A substitutional gallium impurity at the zinc site (site 1 of 3) in trigonal Mg₃Zn₃S₅Se (P3m1, trigonal) (1 out of 12) was studied in RPBE (remark: doubtful: the moment doesn't fit the electron count, so bands are partly filled on this k-mesh), where its net μ_spin per cell equals 0.750 Bohr magnetons and its largest on-site spin moment equals 0.210 Bohr magnetons.